1. Al (aluminium) [Fm-3m, No. 225], Co on Al's site at the 1/2⟨110⟩ 60° dislocation, 1/2⟨110⟩(111) slip system, dislocation line along ⟨110⟩, one defect every 8.5 Å along the dislocation: GGA-PBEsol (remark: the same calculation in r2SCAN missed its lab check) defect–dislocation interaction energy, with attraction counted as positive 0.40 eV
2. α-quartz SiO2 [P3221], S on O's site, charge +1, spin 1/2, about C1 symmetry, nucleus: O with 2 Si at 1.62 Å, 3.11 Å from the atom with the most spin: HSE atomic p spin population ρp (PAW sphere) 0.016 electrons
3. amorphous phase of In-Ga-Zn-O with 5:1:3 cation stoichiometry, In atom (bonded to 5 O; 2.80 Å from the defect) at interstitial H (charge -1; as a hydroxyl; nearest metals Zn at 2.4 Å, Ga at 2.5 Å, In at 2.6 Å, In at 2.7 Å and In at 2.8 Å): r²SCAN (remark: such values missed their lab check, which had only other elements; a learned potential made the glass; metals trap two of the electrons, and in HSE06 such forms are almost never as stable as charge +1; the sign means little, as η is near 1) ¹¹⁵In quadrupolar coupling constant C_Q 34 MHz, EFG asymmetry parameter η 0.93
4. interstitial H in amorphous In-Ga oxide (In:Ga = 3:1), mean over sites, Fermi level at the conduction band minimum, against ½H2: HSE (remark: a learned potential made the glass; not checked against measurements; some of its traps are shallow in r2SCAN, and may ionise in a larger cell) defect formation energy, q = -1 1.00 eV, E_f (q = -1, hydride only at q = -1) 1.56 eV
5. ZrO2 (zirconium(IV) oxide) [P42/nmc, No. 137], Na_i: HSE (remark: a lower state may be missing; a further charge may be stable; this method missed its lab check) most positive thermodynamically stable charge state 1 e, minimum stable charge state 0.00 e
6. appearance of Cl⁺ from gaseous RuCl(NH2) under electron impact (co-products: Ru(NH2) + 2 e⁻): PBE0-D3(BJ)//ωB97X-D3(BJ) (remark: not checked against measurements) 0 K thermochemical threshold energy 17.10 eV
7. gaseous PbI4, name: lead tetraiodide: binary-encounter-Bethe (BEB) theory on Hartree-Fock orbitals with an ωB97M-V threshold (remark: not checked against measurements; too low, as an outer core shell is left out) peak total electron-impact ionisation cross-section 25.7 Å², electron energy at the peak of the ionisation cross section 52 eV
8. pristine Pt(111), reaction HfCl4 → HfCl3* + Cl* at a full inhibitor layer of acetic acid (bound by AcOH → C2H3O2* + ½ H2; 7.2 per nm²), 1.67 nm² periodic slab, gas held at 10 Pa: transition-state theory on r²SCAN+rVV10 (remark: not checked against measurements; a higher saddle may lie on the way; from a constrained structure, not a true saddle; includes a rearrangement of the surface; the inhibitors move aside, over an unknown barrier; the top may be a constrained point on the way into the layer; with estimated vibrations) common logarithm of the net per-site reaction rate in s⁻¹ at 150 °C, competition from other reactions ignored -2.3, common logarithm of the net per-site reaction rate in s⁻¹ at 250 °C, competition from other reactions ignored -2.0, common logarithm of the net per-site reaction rate in s⁻¹ at 350 °C, competition from other reactions ignored -1.8